| crystal | case | functional | remark | number of broken back bonds in the cell |
|---|---|---|---|---|
| fluorine-modified amorphous Al2O3 (bare starting surface, 7.2 substitutions/nm², each replacing one O with 2 F) | 1.11 nm² cell | r²SCAN+rVV10 | a rebuilt layer, which a real surface needn't reach; one patch of a glass that a learned potential made; the slab may be too thin | 5 |